compound; space group; system; functional; remark; result
Ru₄GeSi₃; R3, rhombohedral; neutral Ru vacancy (next to 2 Ge, 6 Ru and 5 Si), 32-atom cell; revTPSS; -; calculated electronic gap between occupied and empty levels 0.000 eV
GaAl₅P₃Sb₃; P1, triclinic; neutral Al vacancy (site 3 of 5), 24-atom cell; LDA; -; calculated electronic gap between occupied and empty levels 0.000 eV
Ga₃AsSb₂; Pm, monoclinic; Sn-on-Ga substitution (site 3 of 6), 1 in 12; r²SCAN; -; calculated electronic gap between occupied and empty levels 0.000 eV
WMoSe3Te; P3m1; neutral Se-on-W antisite, 24-atom cell; rev-vdW-DF2; -; calculated electronic gap between occupied and empty levels 0.000 eV
InGaAl₂P₄; P4̄m2, tetragonal; Bi-on-P substitution (next to 2 Al and 2 Ga), 25% Bi; LDA (VWN); -; calculated electronic gap between occupied and empty levels 0.029 eV
InGaAs2; P1; -; PBE+D3(BJ); -; calculated electronic gap between occupied and empty levels 0.000 eV
SnPbSSe; R3m, rhombohedral; neutral Sn vacancy, 28-atom cell; optB88-vdW; -; calculated electronic gap between occupied and empty levels 0.000 eV
In₃Ga₂As₃Sb₂; Cm, monoclinic; neutral As-on-In antisite (next to 1 As and 3 Sb), 30-atom cell; r²SCAN; -; calculated electronic gap between occupied and empty levels 0.000 eV
cubic diamond (C); -; neutral F interstitial, 54-atom cell; non-SCC DFTB (tight binding); -; calculated electronic gap between occupied and empty levels 0.000 eV
HfZrS₂Se₂; P3m1, trigonal; As-on-S substitution (next to 3 Hf), under +2.4% of biaxial strain in the (0001) plane, 1 in 8; PBE; -; calculated electronic gap between occupied and empty levels 0.000 eV
SiGe₇; Amm2, orthorhombic; neutral Si-on-Ge antisite (site 2 of 5), 32-atom cell; GFN1-xTB (tight binding); -; calculated electronic gap between occupied and empty levels 0.179 eV
SiGe; Cmc2₁, orthorhombic; under +2.4% of biaxial strain in the (10-10) plane; PBEsol; -; calculated electronic gap between occupied and empty levels 0.073 eV
WMoS₃Te; Imm2, orthorhombic; -; PBEsol; -; calculated electronic gap between occupied and empty levels 0.034 eV
In₄GaAlN₆; P3m1, trigonal; -; LDA; -; calculated electronic gap between occupied and empty levels 0.188 eV
GeSi₁₅; Cm, monoclinic; neutral native Ge interstitial, 48-atom cell; PBE; -; calculated electronic gap between occupied and empty levels 0.000 eV
Mo₄SSe₄Te₃; P3m1, trigonal; neutral Se-on-S antisite, 48-atom cell; LDA; -; calculated electronic gap between occupied and empty levels 0.061 eV
WMoS₂Se₂; P6̄m2, hexagonal; Sc-on-W substitution, 1 in 4; LDA; -; calculated electronic gap between occupied and empty levels 0.000 eV
WMoSeTe₃; P3m1, trigonal; neutral Te vacancy (site 3 of 3), 24-atom cell; PBE0@PBE; -; calculated electronic gap between occupied and empty levels 1.231 eV
Cu₂FeGeS₄; Fmm2, orthorhombic; Li-on-Fe substitution, 1 in 4; PBE; doubtful: the moment doesn't fit the electron count, so bands are partly filled on this k-mesh; calculated electronic gap between occupied and empty levels 0.000 eV
zinc-blende AlP; -; neutral P vacancy, 54-atom cell; PBE; -; calculated electronic gap between occupied and empty levels 0.000 eV
BiSb₃S₃Te₃; P1, triclinic; neutral native Sb interstitial, 30-atom cell; PBE+D3(BJ); -; calculated electronic gap between occupied and empty levels 0.000 eV
CrSiTe3; R-3; neutral Cr interstitial, 30-atom cell; rVV10; doubtful: the moment doesn't fit the electron count, so bands are partly filled on this k-mesh; calculated electronic gap between occupied and empty levels 0.000 eV
WSSe; P6̄m2, hexagonal; neutral W-on-S antisite, 24-atom cell; B3LYP; -; "calculated electronic gap between occupied and empty levels 1.044 eV; total spin magnetic moment of the cell 2 Bohr magnetons; maximum atom-resolved spin moment 1.678 Bohr magnetons"
Al₄PAs₂Sb; R3m, rhombohedral; neutral Al-on-Sb antisite, 32-atom cell; PBEsol; -; calculated electronic gap between occupied and empty levels 0.000 eV